Computed values

Formula, Space group, Case, Functional, Remark, Density of states within about 0.4 eV of the Fermi level [states/eV per atom]
Pt8Cu, I4/mmm, "neutral H interstitial, 27-atom cell", r²SCAN+SOC, -, 1.046
TiPd7Cu4, P-3m1, "indium at the palladium position (next to 4 Cu, 7 Pd and 3 Ti), doped with 3.57% indium", r²SCAN+SOC, -, 0.568
V3GaC, Cmcm, -, PBEsol, -, 0.673
YTi2Co2, I4/mmm, "copper at the cobalt position, site fraction 1/10", LDA, -, 0.858
Zr3AlC2 MAX phase, -, "titanium at the zirconium position (3-fold site), site fraction 1/24", HSE06, -, 0.219
hcp silver, -, "lithium on a lattice site, doped with 4.17% lithium", LDA, doubtful, 0.245
BaMgAu2Zn2, C2/m, "neutral interstitial oxygen atom, periodic cell with 24 atoms", HSE06, -, 0.320
LaY2In9, P4/mmm, "scandium at the yttrium position, site fraction 1/4", HSE06, -, 0.378
Mg15Y, P-6m2, "indium at the magnesium position (site 5 of 5), site fraction 1/30", r²SCAN+SOC, -, 0.447
A15 Mo3Si, Pm-3n, "Sn substituting for Si, 1 in 8", SCAN+rVV10, -, 0.468
Nb3Co4Ge4, Immm, -, PBEsol, -, 0.690
Sc5CSe4, I4/m, "iodine at the selenium position, site fraction 1/12", HSE06, -, 0.393
Ta4AuC3, P6_3/mmc, "indium at the gold position, doped with 16.7% indium", r2SCAN, -, 0.353
La2Zn5Al3, C222, "gallium at the aluminum position (5-fold site), site fraction 1/9", PBEsol, -, 0.433
Ba2CuO3, Immm, "scandium at the copper position, site fraction 1/5", HISS, "doubtful: a missing or small moment may come from starting with too little spin, or none", 0.100
Hf4Ru7Si6, Im-3m, "neutral vacant ruthenium site (6-fold site), periodic cell with 34 atoms", r2SCAN, -, 0.644